First-principles data

Q: What does AMSET, without screening, in r²SCAN with spin-orbit coupling give for palladium disulfide in C2/c (temperature: 600, carriers: electrons, doping: 19)?
A: The Seebeck coefficient with 10¹⁹ electrons per cm³ at 600 K by AMSET is -362 μV/K.

Q: What does Boltzmann transport with scattering in proportion to the density of states (r²SCAN's bands fitted to HSE06's, with spin-orbit coupling) give for Cu4Ge3O8 in R-3m (temperature: 600, bands: hse06, doping: 21)?
A: The Seebeck coefficient with 10²¹ holes per cm³ at 600 K, with scattering in proportion to the density of states is 185 μV/K.